First-principles data

Eu2(CO3)3 in C2, 151Eu Mössbauer spectrum
functional: r2SCAN meta-GGA
site-averaged isomer shift δIS (rel. to EuF3): 0.3 mm/s

Eu3GdV4O16 in C222, 151Eu Mössbauer resonance
functional: r2SCAN meta-GGA
site-averaged isomer shift δIS (rel. to EuF3): 1.6 mm/s

EuGa in C2/m, 151Eu Mössbauer resonance
functional: r2SCAN meta-GGA
site-averaged isomer shift δIS (rel. to EuF3): -7.3 mm/s

Eu4N2HBr in R-3m, 151Eu Mössbauer resonance
functional: r2SCAN meta-GGA
site-averaged isomer shift δIS (rel. to EuF3): -7.2 mm/s

Eu2SiSe4 in P21/m, 151Eu Mössbauer spectrum
functional: r2SCAN+rVV10
site-averaged isomer shift δIS (rel. to EuF3): -13.3 mm/s

Eu3Au in Pnma, 151Eu Mössbauer resonance
functional: r2SCAN meta-GGA
site-averaged isomer shift δIS (rel. to EuF3): -5.9 mm/s

Eu2Ni12P7 in P-6, 151Eu Mössbauer resonance
functional: r2SCAN meta-GGA
site-averaged isomer shift δIS (rel. to EuF3): -5.9 mm/s

Eu5Ge3 in I4/mcm, 151Eu Mössbauer resonance
functional: r2SCAN meta-GGA
site-averaged isomer shift δIS (rel. to EuF3): -7.2 mm/s

K9Eu3Si12O32F2 in P-1, 151Eu Mössbauer resonance
functional: r2SCAN meta-GGA
site-averaged isomer shift δIS (rel. to EuF3): 2.2 mm/s

Li6Eu5Sn9 in Cmcm, 151Eu Mössbauer resonance
functional: r2SCAN meta-GGA
site-averaged isomer shift δIS (rel. to EuF3): -10.4 mm/s

EuSi2O2N2 in P1, 151Eu Mössbauer resonance
functional: r2SCAN meta-GGA
site-averaged isomer shift δIS (rel. to EuF3): -13.1 mm/s

CsEuTe3O8 in P-1, 151Eu Mössbauer resonance
functional: r2SCAN meta-GGA
site-averaged isomer shift δIS (rel. to EuF3): 1.2 mm/s

Eu3Y(PO4)4 in Cm, 151Eu Mössbauer resonance
functional: r2SCAN meta-GGA
site-averaged isomer shift δIS (rel. to EuF3): 1.2 mm/s

Eu2PdZn in Pmc21, 151Eu Mössbauer spectrum
functional: r2SCAN meta-GGA
site-averaged isomer shift δIS (rel. to EuF3): -6.1 mm/s